With LAK on r2SCAN geometries, we obtain for an O atom (bonded to 3 In and 1 Ga; 2.58 Å from the defect) at an O vacancy (charge +2; the missing O was bonded to 3 In and 1 Zn; nearest metals In at 2.2 Å, Zn at 2.3 Å, In at 2.4 Å, In at 2.6 Å and Ga at 3.1 Å) in non-crystalline InGaZnO4 (remark: such values missed their lab check; a learned potential made the glass) a nuclear quadrupole coupling constant C_Q of ¹⁷O of -0.68 MHz.